First-principles data

Compound  Symmetry  Case  Functional  Result
monoclinic ZrSn₃Se₂S₆  C2/m  -  PBE+D3(BJ)  directional harmonic mean hole mass ⟨1/m_h*⟩⁻¹ 0.376 m₀; excess enthalpy over a mechanical mixture of P3̄m1 ZrSn₃Se₈ and P3̄m1 ZrSn₃S₈ 7.334 meV/atom
tetragonal Bi₂O₂Te  I4/mmm  (101) surface, 7.6 Å thick layer  r2SCAN  surface formation energy 0.43 J/m2
tetragonal ordered Hf₀.₅Zr₀.₅O₂  I4₁/a  -  PBE  calculated smallest direct gap 4.301 eV
InVP2Br2  P-6m2  -  PBE+D3(BJ)  density of states within about 0.4 eV of the Fermi energy 0.566 states/eV per atom